We ran DSH on a neutral O vacancy in TlCoB2O6 (R-3) (30-atom cell) (remark: doubtful) and found that its calculated largest spacing between adjacent energy levels near the Fermi level is 2.632 eV. We ran r2SCAN meta-GGA on neutral tellurium on the silver site in Rb5AgO2Te (#123) (36-atom simulation cell) and found that its calculated largest spacing between adjacent energy levels near the Fermi level is 1.516 eV and its calculated E_LUMO − E_HOMO is 0.000 eV. When Cd substituting for Li in KLiMgO2 (C2/m) (1 in 6) is calculated with HSE06 hybrid DFT, the calculated largest spacing between adjacent energy levels near the Fermi level is 3.595 eV and the calculated E_LUMO − E_HOMO is 0.000 eV. When gallium on the mercury site in NiHgF6 (#148) (substitution level 1/4) is calculated with RS-DDH, the calculated largest spacing between adjacent energy levels near the Fermi level is 1.307 eV, the calculated E_LUMO − E_HOMO is 0.000 eV, the net magnetic moment of the simulation cell (spin only) is 1 μB and the largest on-site spin moment is 0.476 μB. We ran r2SCAN0 on Se substituting for Cl in CsYSnCl6 (P312) (16.7% Se) and found that its calculated largest spacing between adjacent energy levels near the Fermi level is 2.766 eV, its calculated E_LUMO − E_HOMO is 1.808 eV, its net magnetic moment of the simulation cell (spin only) is 1 μB and its largest on-site spin moment is 0.265 μB. We ran r2SCAN0 on BaAg2SiSTe3 (#8) and found that its calculated largest spacing between adjacent energy levels near the Fermi level is 2.323 eV and its calculated E_LUMO − E_HOMO is 2.323 eV. We ran r2SCAN meta-GGA on SrI4 (#2) and found that its calculated largest spacing between adjacent energy levels near the Fermi level is 1.840 eV and its calculated E_LUMO − E_HOMO is 1.840 eV. When aluminum on the zinc site (site 3 of 3) in Mg3Cd2Zn3O8 (#6) (substitution level 1/6) is calculated with r2SCAN meta-GGA, the calculated largest spacing between adjacent energy levels near the Fermi level is 1.242 eV and the calculated E_LUMO − E_HOMO is 0.000 eV. When Sc4In3N7 (#71) is calculated with r2SCAN meta-GGA, the calculated largest spacing between adjacent energy levels near the Fermi level is 1.835 eV and the calculated E_LUMO − E_HOMO is 1.835 eV. We ran M06-2X on Fr2TlRhF6 (Fm-3m) and found that its calculated largest spacing between adjacent energy levels near the Fermi level is 8.707 eV and its calculated E_LUMO − E_HOMO is 8.707 eV. When Hf substituting for Ta in CuTa2O6 (P-1) (1 in 8) is calculated with r2SCAN meta-GGA (remark: not the ground state), the calculated largest spacing between adjacent energy levels near the Fermi level is 1.560 eV and the calculated E_LUMO − E_HOMO is 0.431 eV. Experimentally, undoped CuTa2O6 (phase not stated) has a band gap of 2.4 eV (approximate). We ran HSE06 hybrid DFT on gold on the magnesium site in Mg2AgInSe4 (#121) (6.25% Au substitution) and found that its calculated largest spacing between adjacent energy levels near the Fermi level is 1.192 eV, its net magnetic moment of the simulation cell (spin only) is 1 μB and its largest on-site spin moment is 0.239 μB. When chlorine on the bromine site (15-fold site) in Sr7H12Br2 (#174) (substitution level 1/6) is calculated with HSE06 hybrid DFT, the calculated largest spacing between adjacent energy levels near the Fermi level is 4.807 eV and the calculated E_LUMO − E_HOMO is 4.807 eV. We ran HISS on lead on the tin site in a sheet of HfSnPtSe6 (substitution level 1/4) and found that its calculated largest spacing between adjacent energy levels near the Fermi level is 1.330 eV and its calculated E_LUMO − E_HOMO is 1.330 eV. We ran HSE06 hybrid DFT on bromine on the oxygen site in Ge2N2O (#36) (12.5% Br substitution) and found that its calculated largest spacing between adjacent energy levels near the Fermi level is 3.864 eV and its calculated E_LUMO − E_HOMO is 0.000 eV. When tellurium on the sulfur site in LiCNS (#62) (substitution level 1/16) is calculated with r2SCAN+SOC, the calculated largest spacing between adjacent energy levels near the Fermi level is 3.543 eV and the calculated E_LUMO − E_HOMO is 3.543 eV. We ran PBE0 on InAl3P4 (P-4m2) and found that its calculated largest spacing between adjacent energy levels near the Fermi level is 2.925 eV and its calculated E_LUMO − E_HOMO is 2.925 eV. When Rb2LaNb2O7Cl (#123) is calculated with B3LYP, the calculated largest spacing between adjacent energy levels near the Fermi level is 3.175 eV and the calculated E_LUMO − E_HOMO is 3.175 eV. We ran HSE03 on Al substituting for Ga in Ga2Si2O7 (P21/c) (1 in 8) (remark: doubtful: the cell isn't fully relaxed) and found that its calculated largest spacing between adjacent energy levels near the Fermi level is 5.644 eV and its calculated E_LUMO − E_HOMO is 5.644 eV. We ran DD-r2SCANH on Cd2HgSeTe2 (#8) and found that its calculated largest spacing between adjacent energy levels near the Fermi level is 1.023 eV and its calculated E_LUMO − E_HOMO is 1.023 eV. When a neutral Se-on-Au antisite in LiLa2AuO2Se2 (P-4m2) (32-atom cell) is calculated with HSE06 hybrid DFT (remark: doubtful: the cells may differ in a second way, such as a distortion that only some of them made, so their differences needn't come from the stated change), the calculated largest spacing between adjacent energy levels near the Fermi level is 1.722 eV and the calculated E_LUMO − E_HOMO is 1.024 eV. We ran r2SCAN+rVV10 on a neutral Mn vacancy in Na3Mn2SbO6 (C2/m) (48-atom cell) and found that its calculated largest spacing between adjacent energy levels near the Fermi level is 0.445 eV and its calculated E_LUMO − E_HOMO is 0.445 eV. When aluminum on the gallium site in Ag2GaBSe4 (#82) (substitution level 1/4) is calculated with HSE06 hybrid DFT, the calculated largest spacing between adjacent energy levels near the Fermi level is 2.047 eV and the calculated E_LUMO − E_HOMO is 2.047 eV. When P substituting for Se (next to 2 Pt and 1 Te) in Pt2SSe2Te (P21) (12.5% P) is calculated with revPBE0 (remark: doubtful: the run may have ended in a false, metastable or unconverged electronic or spin state), the calculated largest spacing between adjacent energy levels near the Fermi level is 1.081 eV, the calculated E_LUMO − E_HOMO is 0.000 eV, the net magnetic moment of the simulation cell (spin only) is 0.250 μB and the largest on-site spin moment is 0.073 μB. We ran BEEF-vdW on Nb substituting for Ti in HfTi2Pt4Sb4 (I-42m) (1 in 8) (remark: doubtful) and found that its calculated largest spacing between adjacent energy levels near the Fermi level is 0.711 eV. When Ba2Ag2SeTeF2 (#99) is calculated with AM05, the calculated largest spacing between adjacent energy levels near the Fermi level is 1.396 eV and the calculated E_LUMO − E_HOMO is 1.396 eV. When a neutral argon interstitial defect in NbVI6 (#162) (24-atom simulation cell) is calculated with PBE0 (remark: doubtful: the cells may be in different spin or electronic states, so their differences needn't come from the stated change), the calculated largest spacing between adjacent energy levels near the Fermi level is 1.695 eV, the calculated E_LUMO − E_HOMO is 1.695 eV, the net magnetic moment of the simulation cell (spin only) is 10 μB and the largest on-site spin moment is 2.487 μB. We ran HSE06 hybrid DFT on tin on the boron site (site 1 of 2) in beta-MnB4O7 (substitution level 1/16) and found that its calculated largest spacing between adjacent energy levels near the Fermi level is 2.158 eV, its calculated E_LUMO − E_HOMO is 1.748 eV, its net magnetic moment of the simulation cell (spin only) is 19 μB and its largest on-site spin moment is 4.614 μB. We ran HSE06 hybrid DFT on phosphorus on the arsenic site in BaTiAs2O8 (#147) (substitution level 1/6) and found that its calculated largest spacing between adjacent energy levels near the Fermi level is 4.599 eV and its calculated E_LUMO − E_HOMO is 4.599 eV. When Se substituting for Br (next to 2 Tl) in Cs2Tl3Br5 (C2/m) (1 in 15) is calculated with HSE06 hybrid DFT, the calculated largest spacing between adjacent energy levels near the Fermi level is 1.898 eV, the calculated E_LUMO − E_HOMO is 1.147 eV, the net magnetic moment of the simulation cell (spin only) is 1 μB and the largest on-site spin moment is 0.446 μB. When the neutral phosphorus vacancy (site 1 of 2) in BaMnP2O7 (#2) (44-atom simulation cell) is calculated with HSE06 hybrid DFT, the calculated largest spacing between adjacent energy levels near the Fermi level is 2.253 eV, the calculated E_LUMO − E_HOMO is 2.253 eV, the net magnetic moment of the simulation cell (spin only) is 15 μB and the largest on-site spin moment is 3.488 μB. We ran HSE06 hybrid DFT on the neutral gadolinium vacancy in GdH2O2Cl (#11) (24-atom simulation cell) (remark: doubtful) and found that its calculated largest spacing between adjacent energy levels near the Fermi level is 2.645 eV.